DFT results

Calculations on RhOCp adsorbed on Rh(100) with rev-vdW-DF2 (remark: a bond is so stretched that an adsorbate may be little more than its pieces) yield a rhodium–oxygen bond length in the adsorbate of 1.85 angstrom.